Calculated properties

Compound; Case; Functional; Remark; Result
2×1 Si(001) surface (clean except at the reaction site); band of the bend of SiH bonded to three Si (2 modes per cell) at the reacting site before the step Cl* + H* → HCl(g) (at the two atoms of one dimer (Si-Cl and Si-H)), 2.4 nm² surface cell; rev-vdW-DF2; not checked against measurements; infrared intensity (per cell, field normal to the surface) 0.5 km/mol
hydroxylated α-cristobalite SiO2(101) (single silanols, 4.9 OH/nm²); band of the antisymmetric deformation of CH3 bonded to O (6 modes per cell) at the reacting site after the step O-H* + Hf(OMe)4 → O-Hf(OMe)3* + MeOH, 1.6 nm² surface cell; GGA-PBEsol; "not checked against measurements; the product may have lower forms; rough, from few k-points"; infrared intensity (per cell, summed over both in-plane directions) 32 km/mol